Calculated properties

Formula	Space group	Case	Functional	Remark	Result	measured
monoclinic TaNb3P2N2	Cm, monoclinic	-	r²SCAN	-	density 8.479 g/cm³; mean distance to the nearest neighbour 2.324 Å; lattice constant a 11.42 Å; lattice constant b 3.063 Å; lattice constant c 6.362 Å; β of the conventional cell 104.7 °	-
NiSi2	Fm-3m	+2% uniaxial strain along [110]	r²SCAN	-	density 4.855 g/cm³; mean distance to the nearest neighbour 2.329 Å; shortest distance from Si to its first shell of neighbours 2.329 Å; longest distance from Si to its first shell of neighbours 2.345 Å; mean transverse strain -0.688 %	unstrained NiSi2 (Fm-3m): density = 4.828 g/cm³ (X-ray)
trigonal KAsS2	P-3m1, trigonal	-	HSE06	-	density 3.222 g/cm³; mean distance to the nearest neighbour 2.739 Å; lattice constant a 3.792 Å; lattice constant c 7.372 Å; mean distance from the As site to its 6 nearest neighbours 2.596 Å	-
tetragonal WNi3MgZn	I4/mmm, tetragonal	-	r²SCAN	-	density 9.842 g/cm³; mean distance to the nearest neighbour 2.571 Å; lattice constant a 3.799 Å; lattice constant c 21.03 Å; mean distance from Zn to its 12 nearest neighbours 2.611 Å; mean distance from Mg to its 12 nearest neighbours 2.611 Å	-
Pb2Zn2SeSTe2	Pm	-	HSE06	-	density 6.502 g/cm³; mean distance to the nearest neighbour 2.595 Å; lattice constant a 7.285 Å; lattice constant b 4.223 Å; lattice constant c 7.565 Å; β of the conventional cell 90.62 °	-
orthorhombic ordered ZnBr1.75Cl0.25	Fmm2, orthorhombic	-	r2SCAN+D3(BJ)	-	density 4.260 g/cm³; mean distance to the nearest neighbour 2.385 Å; lattice constant a 7.620 Å; lattice constant b 7.668 Å; lattice constant c 22.85 Å; mean distance from Cl to its 2 nearest neighbours 2.292 Å	-
monoclinic Sr2Ir2ZnCd3	Pm, monoclinic	-	r²SCAN	-	density 8.126 g/cm³; mean distance to the nearest neighbour 2.785 Å; lattice constant a 6.070 Å; lattice constant b 4.538 Å; lattice constant c 7.584 Å; β of the conventional cell 109.7 °	-
cubic Mn2FeIn	F-43m, cubic	-	r²SCAN	not the ground state	density 7.408 g/cm³; mean distance to the nearest neighbour 2.733 Å; lattice constant a 6.313 Å; mean distance from the In site to its 8 nearest neighbours 2.733 Å	-
monoclinic YIn5Bi2O14	C2/m, monoclinic	-	r²SCAN	-	density 7.614 g/cm³; mean distance to the nearest neighbour 2.122 Å; lattice constant a 10.38 Å; lattice constant b 7.283 Å; lattice constant c 7.529 Å; β of the conventional cell 91.19 °	-
orthorhombic In6Sb2Se3S	Amm2, orthorhombic	-	r²SCAN	-	density 6.441 g/cm³; mean distance to the nearest neighbour 2.801 Å; lattice constant a 5.963 Å; lattice constant b 5.960 Å; lattice constant c 17.43 Å; mean distance from Se to its 6 nearest neighbours 2.959 Å	-
monoclinic Ba3SrAsSe2I	Pm, monoclinic	-	HSE06	-	density 4.768 g/cm³; mean distance to the nearest neighbour 3.242 Å; lattice constant a 8.135 Å; lattice constant b 4.724 Å; lattice constant c 8.225 Å; β of the conventional cell 108.7 °	-
Ga2Al3P5	C2	-	r²SCAN	-	density 3.056 g/cm³; mean distance to the nearest neighbour 2.365 Å; lattice constant a 12.22 Å; lattice constant b 5.464 Å; lattice constant c 8.638 Å; β of the conventional cell 135.0 °	-
tetragonal MgCuAgSiSe4	I-4, tetragonal	-	HSE06	-	density 4.721 g/cm³; mean distance to the nearest neighbour 2.394 Å; lattice constant a 5.772 Å; lattice constant c 11.39 Å; mean distance from Cu to its 4 nearest neighbours 2.442 Å; mean distance from Ag to its 4 nearest neighbours 2.633 Å	-
monoclinic GaAl5Sb5As	Cm, monoclinic	-	r²SCAN	-	density 4.356 g/cm³; mean distance to the nearest neighbour 2.605 Å; lattice constant a 18.74 Å; lattice constant b 4.308 Å; lattice constant c 8.624 Å; β of the conventional cell 103.3 °	-
trigonal HfSn2S6	P-3m1, trigonal	-	r2SCAN+D3(BJ)	-	density 4.925 g/cm³; mean distance to the nearest neighbour 2.559 Å; lattice constant a 3.649 Å; lattice constant c 17.79 Å; mean distance from the S site to its 3 nearest neighbours 2.559 Å	-
cubic Ag7In	Fm-3m, cubic	-	r²SCAN	-	density 10.15 g/cm³; mean distance to the nearest neighbour 2.931 Å; lattice constant a 8.289 Å; mean distance from the Ag site to its 12 nearest neighbours 2.931 Å	-
orthorhombic CdHg2ZnTe2S2	Amm2, orthorhombic	-	r²SCAN	-	density 6.510 g/cm³; mean distance to the nearest neighbour 2.562 Å; lattice constant a 4.311 Å; lattice constant b 8.737 Å; lattice constant c 12.17 Å; mean distance from Te to its 4 nearest neighbours 2.757 Å	-
rhombohedral Ti2Mn3Fe	R-3m, rhombohedral	-	PBEsol	-	density 7.176 g/cm³; mean distance to the nearest neighbour 2.468 Å; lattice constant a 4.648 Å; lattice constant c 11.74 Å; mean distance from the Ti site to its 16 nearest neighbours 2.784 Å	-
tetragonal LaScCu2O2Te2	P4mm, tetragonal	-	PBEsol	-	density 6.876 g/cm³; mean distance to the nearest neighbour 2.405 Å; lattice constant a 3.945 Å; lattice constant c 9.280 Å; mean distance from the Sc site to its 4 nearest neighbours 2.138 Å	-
cubic N2H8AtCl	F-43m, cubic	-	r²SCAN	-	density 3.181 g/cm³; mean distance to the nearest neighbour 1.292 Å; lattice constant a 8.377 Å; mean distance from At to its 4 nearest neighbours 2.596 Å; mean distance from Cl to its 4 nearest neighbours 2.596 Å	-
Ge2AsP	I41md	-	r²SCAN	-	density 5.462 g/cm³; mean distance to the nearest neighbour 2.430 Å; lattice constant a 5.123 Å; lattice constant c 11.64 Å; mean distance from P to its 5 nearest neighbours 2.560 Å; mean distance from As to its 5 nearest neighbours 2.583 Å	-
cubic Ba2NbSnO6	Fm-3m, cubic	-	r²SCAN	-	density 6.469 g/cm³; mean distance to the nearest neighbour 2.214 Å; lattice constant a 8.424 Å; mean distance from Nb to its 6 nearest neighbours 1.995 Å; mean distance from Sn to its 6 nearest neighbours 2.217 Å	-
HfNb2TaC4	Pmm2	-	PBEsol	-	density 10.94 g/cm³; mean distance to the nearest neighbour 2.229 Å; lattice constant a 3.170 Å; lattice constant b 4.476 Å; lattice constant c 6.348 Å; mean distance from the Hf site to its 6 nearest neighbours 2.251 Å	-
hexagonal RhIn	P63/mmc, hexagonal	-	r²SCAN	-	density 9.505 g/cm³; mean distance to the nearest neighbour 2.670 Å; lattice constant a 3.739 Å; lattice constant c 6.284 Å; mean distance from the Rh site to its 8 nearest neighbours 2.788 Å	-